Calculated properties

P at the Σ3 (112)[1-10] symmetric tilt grain boundary in bcc W, substituting on the most open W site, one solute atom per 0.74 nm² by DFT (r2SCAN) (remark: this method missed its lab check) => solute segregation energy, referenced to a substitutional site in bulk W (negative values favour segregation) -0.19 eV